DFT-HSE06 run on platinum sulfide (PtS₂) (P3̄m1), S-site Cl, -0.8% biaxial strain in the (0001) plane, 1/18 doping finished: calculated largest spacing between adjacent energy levels near the Fermi level = 0.394 eV, calculated energy gap between occupied and unoccupied states = 0.000 eV; vs experimental value: undoped PtS2 (P-3m1): band gap = 0.95 eV